Compound & Symmetry & Case & Functional & Adsorption energy of H2O in the random phase approximation [eV] \\
\hline
NaMgBO3 & C2/c & (011) facet, sites: 1 & the study of adsorption in the RPA (on RPBE's orbitals and r2SCAN's structures) & -1.02 \\